{"formula": "K2Cd2OSe2", "sg": "#12", "case": "+1.5% biaxial strain parallel to (010)", "xc": "SevenNet-0 (machine-learned potential)", "volume [Å³/atom]": 27}